DFT results

1. monoclinic hafnium dioxide, oxygen-site sulfur paired with hafnium-site titanium, charge -1, spin 1/2, on the O site with 3 Hf at a mean 2.08 Å, about C1 symmetry, nucleus: O with 1 Ti at 2.02 Å and 3 Hf at 2.10 to 2.20 Å, 2.02 Å from the atom with the most spin: r²SCAN on HSE06 geometries (remark: the sign means little, as η is near 1) nuclear quadrupole coupling constant of ¹⁷O 0.69 MHz
2. sapphire (aluminium oxide), oxygen-site nitrogen paired with a copper interstitial defect, charge +2, spin 1, about C1 symmetry, nucleus: O with 1 Cu at 1.93 Å and 4 Al at 1.93 to 2.09 Å, 1.93 Å from the atom with the most spin, mean of 2 alike: HSE (remark: the sign means little, as η is near 1) nuclear quadrupole coupling constant of ¹⁷O -2.84 MHz, electric field gradient asymmetry parameter 0.99
3. zircon-type hafnium(IV) silicate, hafnium-site antimony, charge -2, spin 1/2, about D2d symmetry, nucleus: O with 1 Si at 1.61 Å and 1 Hf at 2.03 Å, 2.64 Å from the atom with the most spin, mean of 4 alike: r²SCAN on HSE06 geometries (remark: this charge is never the stable one) nuclear quadrupole coupling constant of ¹⁷O -3.73 MHz, Voronoi atomic spin population ρ 0.079 electrons
4. monoclinic zirconium oxide, oxygen-site chlorine paired with zirconium-site tantalum, charge +1, spin 1/2, on the O site with 3 Zr at a mean 2.09 Å, about C1 symmetry, nucleus: O with 1 Ta at 2.03 Å and 3 Zr at 2.17 to 2.30 Å, 2.03 Å from the atom with the most spin: r²SCAN on HSE06 geometries nuclear quadrupole coupling constant of ¹⁷O -1.06 MHz, Voronoi atomic spin population ρ 0.067 electrons
5. ordered Hf0.5Zr0.5O2 (Pc, No. 7), hafnium-site strontium paired with an oxygen monovacancy, polar orthorhombic phase, Hf and Zr in alternate (001) planes, charge -1, spin 1/2, on the O site with 2 Hf and 1 Zr at a mean 2.11 Å, about C1 symmetry, nucleus: O with 2 Hf at 2.09 to 2.33 Å and 2 Zr at 2.16 to 2.24 Å, 2.24 Å from the atom with the most spin: HSE (remark: the sign means little, as η is near 1) nuclear quadrupole coupling constant of ¹⁷O -0.98 MHz, electric field gradient asymmetry parameter 0.91
6. beta-gallia (C2/m, No. 12), oxygen-site carbon paired with an oxygen monovacancy, charge -1, spin 1/2, on the O site with 3 Ga at a mean 1.91 Å and the O site with 4 Ga at a mean 2.01 Å, about Cs symmetry, nucleus: O with 3 Ga at 1.83 to 1.95 Å, 4.31 Å from the atom with the most spin: r²SCAN on HSE06 geometries (remark: this charge is never the stable one) nuclear quadrupole coupling constant of ¹⁷O 5.06 MHz, Voronoi atomic spin population ρ 0.005 electrons